DFT results

Within PBEsol on r²SCAN geometries, W diffusion by exchange with a vacancy in rhodium aluminide (RhAl) in Pm-3m, no. 221 (Rh-site species + V_Rh pair, chemical-potential range cut off by elemental precipitation or spontaneous vacancies, stability against other compounds not imposed) (remark: the same calculation in r2SCAN missed its lab check; diffusion in real samples may be far faster) is found to have a diffusion activation energy at the equilibrium vacancy concentration under Rh-rich conditions of 5.64 eV and a diffusion activation energy at the equilibrium vacancy concentration under Al-rich conditions of 3.71 eV.
Within r²SCAN, Ca diffusion by exchange with a vacancy in pentatitanium trisilicide (Ti5Si3) in P63/mcm, no. 193 (Ti-site species + V_Ti pair, chemical-potential range cut off by elemental precipitation or spontaneous vacancies, stability against other compounds not imposed) (remark: this method missed its lab check; an upper bound; diffusion in real samples may be far faster) is found to have a diffusion activation energy at the equilibrium vacancy concentration under Ti-rich conditions of 5.65 eV and a diffusion activation energy at the equilibrium vacancy concentration under Si-rich conditions of 4.35 eV.
Within r²SCAN, In migration by the vacancy mechanism in RuTi in Pm-3m (on Ti's site, paired with a vacancy of Ti, rich limits set by the pure elements or spontaneous vacancies, ignoring other compounds) (remark: this method missed its lab check; an upper bound; diffusion in real samples may be far faster) is found to have a diffusion activation energy at the equilibrium vacancy concentration under Ru-rich conditions of 4.83 eV and a diffusion activation energy at the equilibrium vacancy concentration under Ti-rich conditions of 6.53 eV.
Be diffusion by exchange with a vacancy in vanadium mononitride (VN) in P-6m2, no. 187 (N-site species + V_N pair, chemical-potential range cut off by elemental precipitation or spontaneous vacancies, stability against other compounds not imposed) was studied in RPBE on r²SCAN geometries (remark: the same calculation in r2SCAN missed its lab check; a structure wasn't relaxed in its final electronic state; diffusion in real samples may be far faster), where its diffusion activation energy at the equilibrium vacancy concentration under V-rich conditions equals 2.86 eV and its diffusion activation energy at the equilibrium vacancy concentration under N-rich conditions equals 4.80 eV.
Sc diffusion by exchange with a vacancy in gold (Au) in Fm-3m, no. 225 (substituting for Au, as a complex with a vacant Au site) was studied in RPBE on r²SCAN geometries (remark: the same calculation in r2SCAN missed its lab check on differences between solutes), where its activation energy of diffusion with equilibrium vacancies equals 1.13 eV and its diffusion activation energy at constant vacancy concentration equals 0.85 eV.
Within r²SCAN, Ti migration by the vacancy mechanism in Ni2Si in Pnma (on Ni's site, paired with a vacancy of Ni, axes b < a < c, rich limits set by the pure elements or spontaneous vacancies, ignoring other compounds) (remark: this method missed its lab check; diffusion in real samples may be far faster) is found to have a diffusion activation energy at the equilibrium vacancy concentration under Ni-rich conditions of 2.58 eV and a diffusion activation energy at the equilibrium vacancy concentration under Si-rich conditions of 1.79 eV.
Na diffusion by exchange with a vacancy in purple gold (AuAl2) in Fm-3m, no. 225 (Al-site species + V_Al pair, chemical-potential range cut off by elemental precipitation or spontaneous vacancies, stability against other compounds not imposed) was studied in r²SCAN (remark: this method missed its lab check; diffusion in real samples may be far faster), where its diffusion activation energy at the equilibrium vacancy concentration under Au-rich conditions equals 1.99 eV and its diffusion activation energy at the equilibrium vacancy concentration under Al-rich conditions equals 2.72 eV.
Within r²SCAN, La diffusion by exchange with a vacancy in niobium mononitride (NbN) in P-6m2, no. 187 (Nb-site species + V_Nb pair, chemical-potential range cut off by elemental precipitation or spontaneous vacancies, stability against other compounds not imposed) (remark: this method missed its lab check; diffusion in real samples may be far faster) is found to have a diffusion activation energy at the equilibrium vacancy concentration under Nb-rich conditions of 5.56 eV and a diffusion activation energy at the equilibrium vacancy concentration under N-rich conditions of 2.90 eV.
Ir diffusion by exchange with a vacancy in tungsten carbide (WC) in P-6m2, no. 187 (W-site species + V_W pair, chemical-potential range cut off by elemental precipitation or spontaneous vacancies, stability against other compounds not imposed) was studied in r²SCAN (remark: this method missed its lab check; diffusion in real samples may be far faster), where its diffusion activation energy at the equilibrium vacancy concentration under W-rich conditions equals 10.14 eV and its diffusion activation energy at the equilibrium vacancy concentration under C-rich conditions equals 9.68 eV.
Within optB86b-vdW on r²SCAN geometries, Zn diffusion by exchange with a vacancy in zirconium monocarbide (ZrC) in Fm-3m, no. 225 (C-site species + V_C pair, chemical-potential range cut off by elemental precipitation or spontaneous vacancies, stability against other compounds not imposed) (remark: the same calculation in r2SCAN missed its lab check; diffusion in real samples may be far faster) is found to have a diffusion activation energy at the equilibrium vacancy concentration under Zr-rich conditions of 3.18 eV and a diffusion activation energy at the equilibrium vacancy concentration under C-rich conditions of 4.37 eV.
Within RPBE on r²SCAN geometries, Ir migration by the vacancy mechanism in RuAl in Pm-3m (on Ru's site, paired with a vacancy of Ru, rich limits set by the pure elements or spontaneous vacancies, ignoring other compounds) (remark: the same calculation in r2SCAN missed its lab check; diffusion in real samples may be far faster) is found to have a diffusion activation energy at the equilibrium vacancy concentration under Ru-rich conditions of 3.98 eV and a diffusion activation energy at the equilibrium vacancy concentration under Al-rich conditions of 2.72 eV.
Within PBEsol on r²SCAN geometries, Pt diffusion by exchange with a vacancy in molybdenum monocarbide (MoC) in P-6m2, no. 187 (C-site species + V_C pair, chemical-potential range cut off by elemental precipitation or spontaneous vacancies, stability against other compounds not imposed) (remark: the same calculation in r2SCAN missed its lab check; an upper bound; diffusion in real samples may be far faster) is found to have a diffusion activation energy at the equilibrium vacancy concentration under Mo-rich conditions of 3.79 eV and a diffusion activation energy at the equilibrium vacancy concentration under C-rich conditions of 4.24 eV.